Computed values

When the reaction O-H* + HfCl4 → O-HfCl3* + HCl at a full inhibitor layer of aniline (bound by aniline + NH2* → C6H6N* + NH3; 3.8 per nm²), less one molecule per cell, on aminated monoclinic HfO2(001), with 3.8 bridging NH2 and 3.8 bridging OH per nm² (1.06 nm² cell, gas at 10 Pa) is calculated with transition-state theory on optB88-vdW//r2SCAN+rVV10 (remark: not checked against measurements; from a constrained structure, not a true saddle; the products lie above the transition state; the slab has a lower form; with estimated vibrations), the Arrhenius activation energy E_a with the adsorbed state as initial state, T = 250 °C is 0.91 eV, the log10 of the rate constant from the adsorbed state in s⁻¹ at 250 °C is 4.8 and the log10 of the reactive sticking coefficient at 250 °C is 0.0.